Simulation summary

| crystal | symmetry | method | volume [Å³ per atom] |
|---|---|---|---|
| Mn₂Cs₂O₃ | P2₁/c, #14 | PBE+U | 19.3 |